First-principles data

low-density amorphous InGaZnO₄ (5.24 g/cm³), O atom (bonded to 1 In and 3 Zn; 3.16 Å from the defect) at an O vacancy holding one H (charge +1; as H on metal; the missing O was bonded to 1 In and 2 Zn; nearest metals In at 1.9 Å, Zn at 2.2 Å, Zn at 2.3 Å, Zn at 3.3 Å and In at 4.1 Å) / r²SCAN (remark: not checked against measurements; a learned potential made the glass; includes a lasting rearrangement of the glass; without the cell's charged background, about 0.2 eV higher per unit of positive charge; with the core hole its sign may differ) / initial-state O 1s binding-energy shift (relative to its element's mean in the defect-free film) 0.16 eV / initial-state O 1s binding-energy shift (relative to the same atom without the defect) 0.26 eV